Calculated properties

SiO₂ layer on the (11̄00) surface of GaN, N dangling bond (backed by three Ga) (charge -1; 0.8 Å into the GaN from the interface; nearest its centre are N at 0.0 Å, Ga at 1.8 Å and Ga at 1.8 Å) in a stack | PBEsol on HSE06 geometries (remark: atoms' shifts narrowly missed their lab check; one small model of the interface) | initial-state O 1s XPS shift produced by the defect at a single atomic site 3.6 Å from its center: -0.58 eV
pristine Al(111), ordered monolayer of the carboxylic acid C7HF5O2 (R-COOH → RCOO* + ½ H2, R = pentafluorophenyl), 4.15 molecules per nm², 2 per cell | r²SCAN+rVV10 on rev-vdW-DF2 geometries (remark: not checked against measurements) | substrate workfunction (WF) before SAM deposition: 4.15 eV
rutile titanium dioxide, mercury at the titanium position (Hg_Ti), net spin 0 μB at charge 0 and 1 μB at charge -1, in a metastable form at charge 0 | DFT-HSE06 (remark: one charge is never the lowest (negative U); depends on the cell's size; such barriers missed their lab check, and real ones can be far lower) | ΔE_b for electron capture, q = 0 (classical, from potential energy curves along the configuration coordinate): 0.55 eV | electron capture barrier from Marcus theory (initial charge state 0): 0.69 eV
cubic scandia (Ia3̄), silver interstitial (Agᵢ) | DFT-HSE06 (remark: the guest may have taken a host atom's site) | distance between Ag and its nearest neighbor O in the -1 charge state: 2.21 Å
oxidation of the Ge–Si bond in SiGe (modeled as the cluster GeH₂(SiH₃)-SiH₃) by H₂O₂ together with H₃O⁺ in water, 3 further explicit waters, etchant at 1 mol/L, its parts already together, one-step oxidation | ωB97M-V/C-PCM//B3LYP-D4 (remark: this method missed its lab check; ωB97M-V's barriers for Ge and SiGe are far above those from measured etch rates) | Δ‡G at 25 °C (greatest increase from the reactants or any preceding local minimum): 138.4 kJ/mol | log10 of the per-bond transition state theory rate in s⁻¹ at 25 °C with 1 M preformed etchant complex: -11.5
one-layer MoS₂ bearing 1.4 added F atoms per nm², recoil ejection of SF2 from the surface, kick along the outward normal to the group SF2 as a whole, which has 3 S-Mo bonds to the surface and whose S lies 1.35 Å below the highest atom, 1.40 nm² cell at 0 K | HSE06 on r²SCAN geometries (remark: not checked against measurements) | rigid separation energy of neutral SF₂ from the surface (no atoms relaxed): 2.60 eV
isolated S adatom on clean wurtzite ZnO(101̄0) | transition-state theory on PBEsol with r²SCAN+rVV10's prefactor (remark: the same calculation in r2SCAN+rVV10 missed its lab check on barriers; assumes that the spin changes freely along the path) | hopping rate per path in the second easiest direction at 25 °C: 1.1e-10 s⁻¹ | hopping rate per path in the second easiest direction at 100 °C: 4.4e-06 s⁻¹ | hopping rate per path in the second easiest direction at 250 °C: 0.79 s⁻¹ | hopping rate per path in the second easiest direction at 400 °C: 650 s⁻¹
a-InGaZnO₄ model prepared by cooling at 3 K/ps, In atom (bonded to 6 O at 2.07 to 2.30 Å), defect-free, quenched sample 6 | r²SCAN with semicore states (remark: such values missed their lab check, which had only other elements; a learned potential made the glass) | C_Q(¹¹⁵In): 263 MHz
amorphous In-Zn oxide (In:Zn = 5:1), O atom (bonded to 3 In; to 2 In and 1 Zn without the defect; 3.13 Å from the defect) at interstitial H (charge -1; as H on metal; nearest metals Zn at 1.7 Å, In at 2.2 Å, In at 2.4 Å, Zn at 3.1 Å and In at 3.1 Å) | HSE06 on r²SCAN geometries (remark: such values missed their lab check; a learned potential made the glass; usually not the lowest form at this charge; includes a lasting rearrangement of the glass) | ¹⁷O NMR quadrupolar coupling parameter C_Q: 3.87 MHz
reaction Ir(cod)(Cp)* → Ir(cod)* + (Cp)* on Ir(211), cod: 1,5-cyclooctadiene | harmonic transition-state theory on rev-vdW-DF2 (remark: this method missed its lab check on barriers; the path may rise further; only an estimate, as no saddle converged) | common logarithm of the rate constant of the back reaction in s⁻¹ per site, at 300 °C and unit coverages: -16.6
F adsorbed on clean Rh(111), coverage 4.0 nm⁻², 0.75 nm² cell | r²SCAN+rVV10 (remark: from a provisional projection; r2SCAN+rVV10's magnetism here may be an artefact) | mean ICOHP in the starting surface of the rhodium–rhodium back bonds that remain intact, surface Rh subsequently bonded to 1 added F: -1.27 eV | ⟨ICOHP⟩ of intact Rh–Rh backbonds, after modification, surface Rh with 1 added F: -1.21 eV
HZO (HfZrO₄) (Pc), aluminum–lanthanum complex (Al_Hf–La_Zr), polar orthorhombic phase, Hf and Zr in alternate (001) planes, charge -1, spin 1/2, about C1 symmetry, nucleus: O with 1 Hf at 2.11 Å, 1 O at 2.11 Å and 2 Zr at 2.14 to 2.18 Å, 2.11 Å from the atom with the most spin | DFT-HSE06 (remark: this charge is never the stable one) | ¹⁷O A-tensor eigenvalue of smallest magnitude: 1.77 MHz | ¹⁷O HFC principal value A_ii (second largest in magnitude): 2.84 MHz | largest-magnitude principal value of the ¹⁷O hyperfine tensor: -228 MHz | core-polarization contribution to the ¹⁷O isotropic hyperfine coupling constant: 65.8 MHz